DFT results

LAK on r2SCAN geometries gives an O atom (bonded to 2 In, 1 Ga and 1 Zn; 3.53 Å from the defect) at an O vacancy (charge +2; the missing O was bonded to 3 In and 1 Ga; nearest metals In at 2.4 Å, In at 2.6 Å, Ga at 2.7 Å, In at 3.0 Å and Zn at 3.6 Å) in InGaZnO4 (amorphous, low density, 4.75 g/cm³) (remark: such values missed their lab check; a learned potential made the glass; the structure isn't a minimum in HSE06; includes a lasting rearrangement of the glass) a ¹⁷O quadrupolar coupling constant C_Q of 1.67 MHz.